DFT results

DFT-PBEsol predicts that F_O (site 1 of 3) in monoclinic YIrO₅ (#15) (on 1 of 20 sublattice sites) has a substitution energy of -1.38 eV.

DFT-r2SCAN predicts that Hf_Y (14-fold site) in hexagonal Y₅Ir₃ (#193) (on 1 of 20 sublattice sites) has a substitution energy of -0.01 eV.

SCAN predicts that Hf_Zr in TiP-type ZrP (on 1 of 16 sublattice sites) (remark: doubtful: it includes the strain energy of another functional's geometry) has a substitution energy of 0.31 eV.

AM05 gives Cl substituting for S in Cd4STe3 (Pmm2) (1 in 4) (remark: doubtful: it includes the strain energy of another functional's geometry) a substitution energy of 0.43 eV.